r²SCAN+rVV10 shifted to the HSE06 gap predicts that PuSrLiBr$_{6}$ (space group P$\bar{3}$1c) has an ordinary-ray index of refraction at a wavelength of 589 nm of 1.78 and a refractive index n in the crystallographic c direction at λ = 589 nm of 1.76.

r²SCAN gives Mo$_{3}$Ta$_{2}$ (space group I4/mmm) a K$_{0}$ of 248 GPa.

r²SCAN shifted to the HSE06 gap predicts that Ba2LaNbO6 (space group R-3) has an ordinary-ray index of refraction at a wavelength of 589 nm of 2.12 and a refractive index n in the crystallographic c direction at λ = 589 nm of 2.09.

r²SCAN gives IrHoGe (space group Pnma) a D(E$_{F}$) with spin-orbit interaction of 0.31 per eV per atom.

r²SCAN+U gives Li$_{2}$FeC$_{2}$O$_{6}$ (space group P2$_{1}$/c) a splitting between the top valence band and the next same-spin band of 0.63 eV.

r²SCAN+rVV10 gives OsHCl$_{6}$ (space group P$\bar{1}$) an electron DOS mass m$_{de}$ of 4.4 mₑ, an effective density of states at the conduction band edge at 300 K of 2.3e+20 cm⁻³, an energy distance to the next-lowest conduction band with the same spin orientation of 0.10 eV, a m$_{h}$* of 3.1 mₑ, a hole DOS mass m$_{dh}$ of 4.8 mₑ and a valence band effective density of states N$_{v}$ at 300 K of 2.7e+20 cm⁻³.

r²SCAN predicts that Ru$_{5}$VSc$_{2}$Si$_{2}$ (space group P4/mbm) has an absorption cross section per particle volume (C$_{abs}$/V) for a small sphere immersed in water, 400 to 700 nm of 8.4 μm²/μm³ and an absorption cross section per particle volume (C$_{abs}$/V) for a small sphere immersed in water, 700 to 1350 nm of 2.4 μm²/μm³.

HSE gives RbCoPuS3 (space group Cmcm) a theoretical band-gap energy of 0.12 eV.

r²SCAN gives Co$_{5}$Mn (space group C2/m) a product of resistivity and electron mean free path along the least favourable axis of 9.28 ×10⁻¹⁶ Ω m² and a degree of transport spin polarisation of 60 %.

r²SCAN predicts that bismuth orthoborate (BiBO$_{3}$) (space group R$\bar{3}$c) has an electric field gradient (EFG) V$_{zz}$ at bismuth nuclei of -3.85 ×10²¹ V/m², an electric field gradient asymmetry η at the bismuth nucleus of 0.00, an absolute value of eQV_zz/h at the bismuth nucleus of 39.3 MHz, a highest ν$_{NQR}$(Bi) of 6.55 MHz, an electric field gradient (EFG) V$_{zz}$ at boron nuclei of 3.06 ×10²¹ V/m² and an electric field gradient asymmetry η at the boron nucleus of 0.00.

r²SCAN gives Ir$_{4}$Ce$_{5}$ (space group Pnma) a theoretical band-gap energy of 0.00 eV.

r²SCAN+rVV10 gives Bi$_{4}$AuRh$_{3}$Sr$_{2}$ (space group P$\bar{4}$m2) an intensity reflection coefficient at 450 nm of 31 %, an intensity reflection coefficient at 550 nm of 49 %, an intensity reflection coefficient at 633 nm of 53 % and an intensity reflection coefficient at 650 nm of 53 %.